Within r2SCAN, a Zn atom (bonded to 4 O; 2.98 Å from the defect) at interstitial H (charge -1; as a hydroxyl; nearest metals Ga at 2.5 Å, Ga at 2.5 Å, Zn at 2.6 Å, Zn at 3.0 Å and In at 3.3 Å) in amorphous InGaZnO4 (remark: not checked against measurements; a learned potential made the glass; it may ionize in a larger cell; metals trap two of the electrons, and in HSE06 such forms are almost never as stable as charge +1; includes a lasting rearrangement of the glass; without the cell's charged background, about 0.2 eV higher per unit of positive charge; with the core hole its sign may differ) is found to have a Zn 1s XPS binding energy shift (initial-state approximation) referenced to the mean of all Zn sites in the defect-free film of -0.19 eV and a change in the atom's initial-state Zn 1s binding energy on introducing the defect of -0.32 eV.